Calculated properties

| Compound | Space group | Theory | Result |
|---|---|---|---|
| C7H8ClNO3S | Cc, #9 | r2SCAN+rVV10 | Bader volume averaged over C sites 10.2 Å^3; Bader volume averaged over H sites 5.0 Å^3; Bader volume averaged over O sites 15.9 Å^3; Bader volume averaged over N sites 12.2 Å^3; Bader volume averaged over S sites 4.8 Å^3; Bader volume averaged over Cl sites 30.4 Å^3 |
| TlWAsO6 | Ima2, #46 | r2SCAN shifted to the HSE06 gap | photon energy at which the direct absorption coefficient reaches 1 μm⁻¹ 4.07 eV; theoretical energy difference ΔE (absorption onset minus band gap) 0.39 eV; photon energy at which the direct absorption coefficient reaches 10 μm⁻¹ 4.28 eV; α at 589 nm (direct transitions only) 0.00 per μm; η_max of an ideal 0.5 μm thick solar cell (direct transitions only) 0.0 % |
| ScInW2O8 | P-3m1, #164 | r2SCAN+U | elastic shear modulus 19.2 GPa; elastic modulus 49.3 GPa; Poisson coefficient 0.29; theoretical density 5.05 g cm⁻³; B 32.7 GPa; elastic anisotropy index Aᵁ 1.0 |
| LiRhGa5 | P4/mmm | r²SCAN | density of states at the Fermi level 0.34 per eV per atom |